DFT results

r²SCAN gives K incorporated on the Y sublattice in AlB2-type YB2 (1 in 8) an a-axis length of 3.294 Å, a lattice parameter c of 3.942 Å, an average distance from the dopant site to its 12 nearest neighbors of 2.804 Å and a volume change per atom of 1.668 %.
BLYP predicts that the (010) surface of Pb5CdSe6 (C2/m) (6.4 Å film) (remark: doubtful: it includes the strain energy of another functional's geometry) has a surface energy of 0.33 J/m^2.